Compound, Case, Theory, Result
"SiI4 on unpassivated, bare Mo(110)", "coverage 0.89 per nm², reacted: split into Si (on Mo) and 4 × I (on Mo), 4 I-Si bonds opened", rev-vdW-DF2, shortest bond from adsorbate Si to surface Mo 2.49 Å
Si-terminated hexagonal MoSi2(10-11) with adsorbed SiF2I, -, rev-vdW-DF2, shortest bond from adsorbate Si to surface Mo 2.45 Å; shortest bond from adsorbate Si to surface Si 2.88 Å; shortest bond from adsorbate I to surface Si 2.70 Å; longest F-Si bond length within the adsorbate 1.63 Å; Si-I bond length within the adsorbate 2.93 Å